{"formula": "strontium aluminum fluoride", "sg": "No. 14", "xc": "r2SCAN", "mass per unit volume [g/cm³]": 3.93, "formation energy with respect to competing phases [meV atom⁻¹]": -16, "cohesive energy per atom [eV atom⁻¹]": 5.45}
{"formula": "Ba24AuMo7O48", "sg": "P-1", "xc": "r2SCAN", "total magnetic moment per atom [μB per atom]": 0.01}
{"formula": "intermetallic Ni4Al(2 1 1) surface", "sg": "No. 87", "xc": "r2SCAN", "work function Φ [eV]": 4.36}
{"formula": "CuBiP2S6", "sg": "No. 2", "xc": "the study of doping limits (r²SCAN+rVV10, against HSE06's band edges)", "n-type doping limit (E_CBM − EF) [eV]": 0.77}
{"formula": "Zn3BeSe4 (zinc beryllium selenide)", "sg": "No. 121", "case": "(1 1 0) face, against: TiO2", "xc": "HSE06, as a correction to r²SCAN+rVV10", "ionization energy (HSE06) [eV]": 6.31, "EA (HSE06) [eV]": 3.18}
{"formula": "InAl4Sb5", "sg": "I-4", "xc": "r2SCAN", "bulk modulus K [GPa]": 53}
{"formula": "InSiS3", "sg": "No. 162", "case": "neutral S vacancy", "xc": "HSE06+D3", "change in net magnetic moment per vacancy [μ_B]": 0.00}
{"formula": "Cu2CdIn2Se5 (copper cadmium indium selenide)", "sg": "No. 8", "xc": "r²SCAN+rVV10", "total magnetic moment per atom [μB per atom]": 0.00}
{"formula": "MgZn2O3 (magnesium zinc oxide)", "sg": "No. 71", "xc": "r2SCAN", "total magnetic moment per atom [μB per atom]": 0.00}
{"formula": "Li7Mn16O32 (lithium manganese oxide)", "sg": "No. 1", "xc": "r²SCAN+U", "largest atom-resolved magnetic moment [μ_B]": 3.34, "saturation magnetic polarisation Js [T]": 0.00, "ferromagnetic stabilization energy relative to the lowest competing magnetic order [meV per magnetic atom]": -7}
{"formula": "Sc5SbSe5", "sg": "No. 12", "xc": "r2SCAN", "total magnetic moment per atom [μB per atom]": 0.00}
{"formula": "intermetallic Ti3Sn(1 1 1) surface", "sg": "No. 221", "xc": "r²SCAN+rVV10", "work function Φ [eV]": 4.36}
{"formula": "MgAl2GeN4", "sg": "I-42m", "case": "interstitial N", "xc": "the study of a defect (r²SCAN, against HSE06's band edges)", "formation energy of the defect with the Fermi level at mid-gap, under growth conditions that favour it [eV]": 5.31, "energy to form the interstitial from its elemental reservoir at a mid-gap Fermi level [eV]": 4.28}
{"formula": "ordered Mg0.2Zn0.8O", "sg": "No. 87", "xc": "r²SCAN+rVV10", "total magnetic moment per atom [μB per atom]": 0.00}
{"formula": "DyCu3S3", "sg": "R-3", "xc": "r2SCAN", "average volume per atom [Å³/atom]": 17.4}
{"formula": "ZrSnSe4 (zirconium tin selenide)", "sg": "No. 44", "xc": "r²SCAN+rVV10", "heat of formation [eV atom⁻¹]": -0.95}
{"formula": "InZnAsTe", "sg": "No. 160", "xc": "r²SCANh", "calculated energy band gap [eV]": 1.08}
{"formula": "GaCrO3", "sg": "C2/c", "xc": "r2SCAN", "heat of formation [eV atom⁻¹]": -2.25}
{"formula": "Ca3SO6", "sg": "R-3", "xc": "r2SCAN", "average volume per atom [Å³/atom]": 11.2}
{"formula": "Mg2Nb2O7 (magnesium niobium oxide)", "sg": "No. 14", "xc": "r2SCAN", "mass per unit volume [g/cm³]": 4.12, "formation energy with respect to competing phases [meV atom⁻¹]": 78, "cohesive energy per atom [eV atom⁻¹]": 6.21}
{"formula": "InZn2PN4", "sg": "No. 31", "xc": "r²SCAN+rVV10", "shear elastic modulus [GPa]": 88, "Young's modulus [GPa]": 228}
{"formula": "Tb3Cu4Sn2Ge2 (terbium copper tin germanide)", "sg": "No. 71", "case": "(1 2 1) face", "xc": "r2SCAN", "remark": "on (121), C next to Tb, H to Ge and Tb", "r2SCAN activation energy for dissociation of adsorbed CH4 [eV]": 1.47, "Ea(CH4(g) dissociative adsorption, r2SCAN) [eV]": 1.169, "transition-state energy ETS for dissociative adsorption of CH4 (r²SCAN) [eV]": 1.17}
{"formula": "Hf2Ge (hafnium germanide)", "sg": "No. 140", "case": "(3 2 1) face", "xc": "r²SCAN+rVV10", "E_surf [J/m2]": 2.54}
{"formula": "La2SnAs (lanthanum tin arsenide)", "sg": "No. 63", "xc": "r²SCAN+rVV10", "mass per unit volume [g/cm³]": 6.35, "formation energy with respect to competing phases [meV atom⁻¹]": 20, "cohesive energy per atom [eV atom⁻¹]": 5.11, "total density of states (TDOS) at EF [per eV per atom]": 0.50}
{"formula": "Zr8N7", "sg": "C2/m", "xc": "LDA", "μs (repulsion due to spin fluctuations)": 0.05}
{"formula": "Ca8La8Mn7Fe8NbO48", "sg": "P1", "xc": "r²SCAN+U", "calculated energy band gap [eV]": 0.92}
{"formula": "InAsS", "sg": "No. 11", "xc": "r²SCAN+rVV10", "shear elastic modulus [GPa]": 33, "Young's modulus [GPa]": 84}
{"formula": "Hg2Ge2AsP3(2 0 1) surface", "sg": "No. 5", "xc": "the study of adsorption in HSE06 (starting from r²SCAN's structures)", "E_ads(O) from HSE06 [eV]": 0.54}
{"formula": "LaCoGe3", "sg": "I4mm", "xc": "r²SCAN+rVV10", "mass per unit volume [g/cm³]": 7.52, "formation energy with respect to competing phases [meV atom⁻¹]": -57, "cohesive energy per atom [eV atom⁻¹]": 4.88, "total density of states (TDOS) at EF [per eV per atom]": 0.35}
{"formula": "CdInAsS", "sg": "R3m", "xc": "an optimally tuned hybrid (PBE-based, with a spin-orbit correction)", "calculated band gap indirectness (E_dir − Eg) from the optimally tuned hybrid [eV]": 0.00}
{"formula": "Mg2Na3SbS6", "sg": "No. 12", "xc": "r2SCAN", "average volume per atom [Å³/atom]": 20.1}
{"formula": "Na2Sn2Se3 (sodium tin selenide)", "sg": "No. 199", "xc": "HSE06", "calculated direct band gap [eV]": 1.30, "calculated band-gap energy (incl. SOC) [eV]": 1.05}